At the r2SCAN+rVV10 level, Hf0.44La0.37Al0.19O1.72 glass (remark: a learned potential made the glass) shows a dens. of 7.177 g/cm^3, an elastic modulus (E) of 109.182 GPa, a ⟨CN_cation⟩ of 6.147, an avg. bond length of 2.233 Å and an energy of formation of -3.676 eV atom⁻¹.
According to r2SCAN+rVV10, Zn0.53In0.47Ox glass (remark: a learned potential made the glass) has a mass density ρ_m of 6.32 g/cm^3.
At the DFT-r2SCAN level, non-crystalline Co0.87Nb0.13 (remark: a learned potential made the glass) shows a dens. of 8.911 g/cm^3, a ⟨CN⟩ of 12.55, an avg. bond length of 2.567 Å and an energy of formation of 0.089 eV atom⁻¹.
At the r2SCAN+rVV10 level, Ta0.71Sc0.29O2.21 glass (remark: a learned potential made the glass) shows a dens. of 6.908 g/cm^3, an elastic modulus (E) of 101.170 GPa, a ⟨CN_cation⟩ of 5.823, an avg. bond length of 2.017 Å and an energy of formation of -3.218 eV atom⁻¹.